DFT results

YNiAl2 [Cmcm] | r2SCAN | plasma energy ħω_p 3.94 eV | root mean square (RMS) electron velocity on the Fermi surface 5.30 ×10⁵ m/s | product of resistivity and mean free path 17.6 ×10⁻¹⁶ Ω m² | minimum plasma frequency 3.08 eV | maximum Drude plasma frequency 4.79 eV | resistivity–mean free path product along the best axis 12.1 ×10⁻¹⁶ Ω m²
Au₅Zn₃ [P4/mmm] | r2SCAN | plasma energy ħω_p 7.78 eV | root mean square (RMS) electron velocity on the Fermi surface 12.6 ×10⁵ m/s | product of resistivity and mean free path 10.6 ×10⁻¹⁶ Ω m² | minimum plasma frequency 6.69 eV | maximum Drude plasma frequency 8.27 eV | resistivity–mean free path product along the best axis 9.42 ×10⁻¹⁶ Ω m²
TiNiCuIn [F-43m] | r2SCAN | plasma energy ħω_p 3.25 eV | root mean square (RMS) electron velocity on the Fermi surface 3.57 ×10⁵ m/s | product of resistivity and mean free path 17.0 ×10⁻¹⁶ Ω m²
ZrP₂Se [Pm] | r2SCAN+rVV10 | plasma energy ħω_p 0.67 eV | root mean square (RMS) electron velocity on the Fermi surface 2.48 ×10⁵ m/s | product of resistivity and mean free path 304 ×10⁻¹⁶ Ω m² | minimum plasma frequency 0.39 eV | maximum Drude plasma frequency 0.83 eV | resistivity–mean free path product along the best axis 202 ×10⁻¹⁶ Ω m²
SrZn5 [Cmcm] | r2SCAN | plasma energy ħω_p 4.56 eV | root mean square (RMS) electron velocity on the Fermi surface 6.59 ×10⁵ m/s | product of resistivity and mean free path 16.5 ×10⁻¹⁶ Ω m² | minimum plasma frequency 4.26 eV | maximum Drude plasma frequency 4.72 eV | resistivity–mean free path product along the best axis 15.8 ×10⁻¹⁶ Ω m²
BaPdScSe₃ [P2₁/m] | r2SCAN+rVV10 | plasma energy ħω_p 1.69 eV | root mean square (RMS) electron velocity on the Fermi surface 2.51 ×10⁵ m/s | product of resistivity and mean free path 46.3 ×10⁻¹⁶ Ω m² | minimum plasma frequency 0.90 eV | maximum Drude plasma frequency 2.54 eV | resistivity–mean free path product along the best axis 22.2 ×10⁻¹⁶ Ω m²
Sc₄AsPTe₂ [P2/m] | r2SCAN | plasma energy ħω_p 3.50 eV | root mean square (RMS) electron velocity on the Fermi surface 4.75 ×10⁵ m/s | product of resistivity and mean free path 19.9 ×10⁻¹⁶ Ω m² | minimum plasma frequency 2.26 eV | maximum Drude plasma frequency 4.00 eV | resistivity–mean free path product along the best axis 15.2 ×10⁻¹⁶ Ω m²
Ir2ZrAl [P4/mmm] | r2SCAN | plasma energy ħω_p 6.25 eV | root mean square (RMS) electron velocity on the Fermi surface 7.74 ×10⁵ m/s | product of resistivity and mean free path 10.6 ×10⁻¹⁶ Ω m² | minimum plasma frequency 5.98 eV | maximum Drude plasma frequency 6.77 eV | resistivity–mean free path product along the best axis 8.92 ×10⁻¹⁶ Ω m²
Ca₂Zn₃Ga₄Al [P-4m2] | r2SCAN | plasma energy ħω_p 5.28 eV | root mean square (RMS) electron velocity on the Fermi surface 8.42 ×10⁵ m/s | product of resistivity and mean free path 16.5 ×10⁻¹⁶ Ω m² | minimum plasma frequency 3.27 eV | maximum Drude plasma frequency 6.04 eV | resistivity–mean free path product along the best axis 13.3 ×10⁻¹⁶ Ω m²
Ir₅In₂B₄ [Cm] | r2SCAN | plasma energy ħω_p 2.65 eV | root mean square (RMS) electron velocity on the Fermi surface 3.67 ×10⁵ m/s | product of resistivity and mean free path 27.7 ×10⁻¹⁶ Ω m² | minimum plasma frequency 2.11 eV | maximum Drude plasma frequency 3.16 eV | resistivity–mean free path product along the best axis 20.6 ×10⁻¹⁶ Ω m²
Ti₂MnSi₂ [Immm] | r2SCAN | plasma energy ħω_p 2.08 eV | root mean square (RMS) electron velocity on the Fermi surface 2.91 ×10⁵ m/s | product of resistivity and mean free path 35.0 ×10⁻¹⁶ Ω m² | minimum plasma frequency 1.76 eV | maximum Drude plasma frequency 2.35 eV | resistivity–mean free path product along the best axis 25.7 ×10⁻¹⁶ Ω m²
TiWRh₆ [P-6m2] | r2SCAN | plasma energy ħω_p 5.02 eV | root mean square (RMS) electron velocity on the Fermi surface 4.71 ×10⁵ m/s | product of resistivity and mean free path 9.67 ×10⁻¹⁶ Ω m² | minimum plasma frequency 4.96 eV | maximum Drude plasma frequency 5.15 eV | resistivity–mean free path product along the best axis 8.92 ×10⁻¹⁶ Ω m²